## PtBaSi in No. 198, (100) face, Si-terminated, with Ba beneath
r²SCAN results
workfunction: 2.94 eV

## Mn₃Ti₃SiAs₂ in No. 189, (0001) face, Ti₃Si-terminated, with Mn₃As₂ beneath
r²SCAN results
workfunction: 3.76 eV

## In₇Pt₃ in No. 229, (100) face, terminated by 2 In (out of PtIn₄), with 2 In beneath
r²SCAN results
workfunction: 4.23 eV

## Ca5Pt4Au in P4/mmm, (100) surface, ending in 5 Ca over Pt4Au
r²SCAN results
workfunction: 3.10 eV